## Ca4Sb3 in I-43d
r²SCAN+rVV10 results
ωp: 1.94 eV
vF,rms: 2.35 ×10⁵ m/s
product of resistivity and mean free path: 35.0 ×10⁻¹⁶ Ω m²

## TiV6W5 in Immm
r²SCAN results
ωp: 5.83 eV
vF,rms: 4.49 ×10⁵ m/s
product of resistivity and mean free path: 7.12 ×10⁻¹⁶ Ω m²
smallest intraband plasma frequency: 5.50 eV
ωp,max: 6.43 eV
resistivity scaling figure of merit ρλ for the best axis: 5.78 ×10⁻¹⁶ Ω m²

## Al20PrV2 in Fd-3m
r²SCAN results
ωp: 2.74 eV
vF,rms: 3.84 ×10⁵ m/s
product of resistivity and mean free path: 27.5 ×10⁻¹⁶ Ω m²

## CrHfN2 in I41/amd
r²SCAN results
ωp: 5.60 eV
vF,rms: 6.40 ×10⁵ m/s
product of resistivity and mean free path: 11.3 ×10⁻¹⁶ Ω m²
smallest intraband plasma frequency: 4.11 eV
ωp,max: 6.21 eV
resistivity scaling figure of merit ρλ for the best axis: 8.96 ×10⁻¹⁶ Ω m²

## MgPPd in P-62m
r²SCAN results
ωp: 3.69 eV
vF,rms: 3.75 ×10⁵ m/s
product of resistivity and mean free path: 15.7 ×10⁻¹⁶ Ω m²
smallest intraband plasma frequency: 3.20 eV
ωp,max: 4.52 eV
resistivity scaling figure of merit ρλ for the best axis: 12.5 ×10⁻¹⁶ Ω m²

## HfMo2Ta in P4/mmm
r²SCAN results
ωp: 7.25 eV
vF,rms: 5.30 ×10⁵ m/s
product of resistivity and mean free path: 5.55 ×10⁻¹⁶ Ω m²
smallest intraband plasma frequency: 7.15 eV
ωp,max: 7.30 eV
resistivity scaling figure of merit ρλ for the best axis: 5.41 ×10⁻¹⁶ Ω m²

## AuCuMnPd in I-4m2
r²SCAN results
ωp: 4.04 eV
vF,rms: 6.20 ×10⁵ m/s
product of resistivity and mean free path: 20.6 ×10⁻¹⁶ Ω m²
smallest intraband plasma frequency: 4.03 eV
ωp,max: 4.05 eV
resistivity scaling figure of merit ρλ for the best axis: 18.7 ×10⁻¹⁶ Ω m²

## In8Se in I4/mmm
r²SCAN results
ωp: 5.72 eV
vF,rms: 8.58 ×10⁵ m/s
product of resistivity and mean free path: 14.0 ×10⁻¹⁶ Ω m²
smallest intraband plasma frequency: 5.44 eV
ωp,max: 6.24 eV
resistivity scaling figure of merit ρλ for the best axis: 11.8 ×10⁻¹⁶ Ω m²

## ZrNb2Co9 in R-3m
r²SCAN results
ωp: 2.61 eV
vF,rms: 1.75 ×10⁵ m/s
product of resistivity and mean free path: 14.5 ×10⁻¹⁶ Ω m²
smallest intraband plasma frequency: 2.41 eV
ωp,max: 2.71 eV
resistivity scaling figure of merit ρλ for the best axis: 13.6 ×10⁻¹⁶ Ω m²

## InLaY2 in Immm
r²SCAN results
ωp: 3.02 eV
vF,rms: 3.15 ×10⁵ m/s
product of resistivity and mean free path: 17.7 ×10⁻¹⁶ Ω m²
smallest intraband plasma frequency: 2.59 eV
ωp,max: 3.48 eV
resistivity scaling figure of merit ρλ for the best axis: 14.1 ×10⁻¹⁶ Ω m²

## Y8P3S4 in C2/m
r²SCAN results
ωp: 2.92 eV
vF,rms: 4.62 ×10⁵ m/s
product of resistivity and mean free path: 30.0 ×10⁻¹⁶ Ω m²
smallest intraband plasma frequency: 2.80 eV
ωp,max: 3.09 eV
resistivity scaling figure of merit ρλ for the best axis: 27.2 ×10⁻¹⁶ Ω m²

## Ag3Ge2SiY3 in P-62m
r²SCAN results
ωp: 1.25 eV
vF,rms: 3.59 ×10⁵ m/s
product of resistivity and mean free path: 124 ×10⁻¹⁶ Ω m²
smallest intraband plasma frequency: 0.82 eV
ωp,max: 1.83 eV
resistivity scaling figure of merit ρλ for the best axis: 62.3 ×10⁻¹⁶ Ω m²

## AlNi4Si in Pmc21
r²SCAN results
ωp: 2.83 eV
vF,rms: 3.09 ×10⁵ m/s
product of resistivity and mean free path: 20.6 ×10⁻¹⁶ Ω m²
smallest intraband plasma frequency: 2.36 eV
ωp,max: 3.54 eV
resistivity scaling figure of merit ρλ for the best axis: 13.4 ×10⁻¹⁶ Ω m²

## Au2NiPd8 in P-1
r²SCAN results
ωp: 4.54 eV
vF,rms: 3.79 ×10⁵ m/s
product of resistivity and mean free path: 12.2 ×10⁻¹⁶ Ω m²
smallest intraband plasma frequency: 4.37 eV
ωp,max: 4.71 eV
resistivity scaling figure of merit ρλ for the best axis: 11.2 ×10⁻¹⁶ Ω m²

## CaCu2MgSi2 in P-3m1
r²SCAN results
ωp: 4.81 eV
vF,rms: 6.88 ×10⁵ m/s
product of resistivity and mean free path: 15.2 ×10⁻¹⁶ Ω m²
smallest intraband plasma frequency: 4.33 eV
ωp,max: 5.04 eV
resistivity scaling figure of merit ρλ for the best axis: 14.2 ×10⁻¹⁶ Ω m²

## Ga7Ir2Y3 in Cmmm
r²SCAN results
ωp: 4.32 eV
vF,rms: 5.57 ×10⁵ m/s
product of resistivity and mean free path: 15.8 ×10⁻¹⁶ Ω m²
smallest intraband plasma frequency: 2.11 eV
ωp,max: 5.15 eV
resistivity scaling figure of merit ρλ for the best axis: 11.2 ×10⁻¹⁶ Ω m²

## Sc4AuZn3 in P4/mmm
r²SCAN results
ωp: 4.05 eV
vF,rms: 4.14 ×10⁵ m/s
product of resistivity and mean free path: 13.3 ×10⁻¹⁶ Ω m²
smallest intraband plasma frequency: 3.47 eV
ωp,max: 4.31 eV
resistivity scaling figure of merit ρλ for the best axis: 11.9 ×10⁻¹⁶ Ω m²

## Au4InSb in Cm
r²SCAN results
ωp: 5.62 eV
vF,rms: 10.2 ×10⁵ m/s
product of resistivity and mean free path: 17.0 ×10⁻¹⁶ Ω m²
smallest intraband plasma frequency: 3.07 eV
ωp,max: 6.54 eV
resistivity scaling figure of merit ρλ for the best axis: 12.8 ×10⁻¹⁶ Ω m²

## Ag3La2Sr in P4/mmm
r²SCAN results
ωp: 4.23 eV
vF,rms: 5.04 ×10⁵ m/s
product of resistivity and mean free path: 14.4 ×10⁻¹⁶ Ω m²
smallest intraband plasma frequency: 3.56 eV
ωp,max: 4.53 eV
resistivity scaling figure of merit ρλ for the best axis: 12.8 ×10⁻¹⁶ Ω m²

## AgMg3Sn2 in P4/mmm
r²SCAN results
ωp: 8.56 eV
vF,rms: 12.3 ×10⁵ m/s
product of resistivity and mean free path: 8.82 ×10⁻¹⁶ Ω m²
smallest intraband plasma frequency: 7.56 eV
ωp,max: 9.01 eV
resistivity scaling figure of merit ρλ for the best axis: 8.36 ×10⁻¹⁶ Ω m²

## Ti2Fe2Rh2InGa in P-4m2
r²SCAN results
ωp: 2.79 eV
vF,rms: 3.39 ×10⁵ m/s
product of resistivity and mean free path: 23.5 ×10⁻¹⁶ Ω m²
smallest intraband plasma frequency: 2.70 eV
ωp,max: 2.96 eV
resistivity scaling figure of merit ρλ for the best axis: 21.5 ×10⁻¹⁶ Ω m²

## Al7Au2Zr3 in R-3m
r²SCAN results
ωp: 3.28 eV
vF,rms: 5.11 ×10⁵ m/s
product of resistivity and mean free path: 24.6 ×10⁻¹⁶ Ω m²
smallest intraband plasma frequency: 2.88 eV
ωp,max: 3.46 eV
resistivity scaling figure of merit ρλ for the best axis: 22.0 ×10⁻¹⁶ Ω m²

## Ga3Ir4ScY2 in P-4m2
r²SCAN results
ωp: 3.55 eV
vF,rms: 4.04 ×10⁵ m/s
product of resistivity and mean free path: 16.6 ×10⁻¹⁶ Ω m²
smallest intraband plasma frequency: 3.15 eV
ωp,max: 3.73 eV
resistivity scaling figure of merit ρλ for the best axis: 15.2 ×10⁻¹⁶ Ω m²

## Ba2GaPd in R3m
r²SCAN+rVV10 results
ωp: 2.69 eV
vF,rms: 3.76 ×10⁵ m/s
product of resistivity and mean free path: 30.7 ×10⁻¹⁶ Ω m²
smallest intraband plasma frequency: 1.95 eV
ωp,max: 3.00 eV
resistivity scaling figure of merit ρλ for the best axis: 25.5 ×10⁻¹⁶ Ω m²